Cs2SnCl6 [P-3m1] by r2SCAN -> heat of formation -1.78 eV/atom
Rh2O3(II)-type Fe2O3 [Pbcn] by HSE06 (remark: doubtful: it includes the strain energy of another functional's geometry) -> heat of formation -1.61 eV/atom [expt.: Fe2O3 (trigonal, R-3c): formation enthalpy -1.704 eV/atom (293 K)]
HfZr2PtAu2Al3 [Amm2] by SevenNet-0 (machine-learned potential) -> heat of formation -0.77 eV/atom
Sn5SiC2 [Pm] by r2SCAN -> heat of formation 0.67 eV/atom
BaPtBi3 [Pmn21] by vdW-DF-C09 (remark: doubtful: it includes the strain energy of another functional's geometry) -> heat of formation -0.49 eV/atom
Rh5Al [P4/mmm] by HSE06 (remark: doubtful: it includes the strain energy of another functional's geometry) -> heat of formation -0.37 eV/atom
Zr2TaSeS4Te [Cm] by rVV10 -> heat of formation -1.27 eV/atom
Na2In2AsP [P-1] by LDA (remark: doubtful: it includes the strain energy of another functional's geometry) -> heat of formation -0.32 eV/atom
IrCo2 [C2/m] by r2SCAN (remark: doubtful: it includes the strain energy of another functional's geometry) -> heat of formation 0.02 eV/atom
HfZr3Se6 [R3] by PET-MAD-S 1.6 (machine-learned potential) -> heat of formation -1.56 eV/atom
Mn5Fe2Ni3 [P4/mmm] by HSE06 (remark: doubtful: it includes the strain energy of another functional's geometry) -> heat of formation 0.08 eV/atom
ZrNiSi [Imm2] by PBEsol -> heat of formation -0.94 eV/atom
Hf5Zr3N8O4 [Imm2] by MACE-MPA-0+D3(BJ) (machine-learned potential) -> heat of formation -2.24 eV/atom
W7Ag [Cmmm] by r2SCAN+SOC (remark: doubtful: it includes the strain energy of another functional's geometry) -> heat of formation 0.18 eV/atom
TaRhNi4 [F-43m] by MACE-MPA-0 (machine-learned potential) -> heat of formation -0.29 eV/atom
SrMgRh4 [F-43m] by MS2 -> heat of formation -0.11 eV/atom